First-principles data

r2SCAN+U run on Ba₃Mn₂ZrO₉ (P6₃/mmc, No. 194), at 300 K finished: 50% thermal conductivity accumulation frequency = 60 1/cm, 90% thermal conductivity accumulation frequency = 242 1/cm
r2SCAN+rVV10 run on BaSnS₂ (P2₁/c, No. 14), at 300 K finished: 50% thermal conductivity accumulation frequency = 38 1/cm, 90% thermal conductivity accumulation frequency = 105 1/cm
r²SCAN run on Ba₂Zr₇O₁₆ (R3̄, No. 148), at 300 K finished: 50% thermal conductivity accumulation frequency = 62 1/cm, 90% thermal conductivity accumulation frequency = 162 1/cm
r2SCAN+U run on LiMn(CO₃)₂ (P1̄, No. 2), at 300 K finished: 50% thermal conductivity accumulation frequency = 110 1/cm, 90% thermal conductivity accumulation frequency = 234 1/cm
r2SCAN+rVV10 run on Ga₂TeSe₂ (Cc, No. 9), at 300 K finished: 50% thermal conductivity accumulation frequency = 30 1/cm, 90% thermal conductivity accumulation frequency = 76 1/cm
r²SCAN run on YSiBO₅ (P3₁, No. 144), at 600 K finished: 50% thermal conductivity accumulation frequency = 86 1/cm, 90% thermal conductivity accumulation frequency = 579 1/cm
r²SCAN run on La2O2(O2) (Immm), at 300 K finished: 50% thermal conductivity accumulation frequency = 71 1/cm, 90% thermal conductivity accumulation frequency = 262 1/cm
r²SCAN run on Sr₃CuIrO₆ (C2/c, No. 15), at 600 K finished: 50% thermal conductivity accumulation frequency = 62 1/cm, 90% thermal conductivity accumulation frequency = 162 1/cm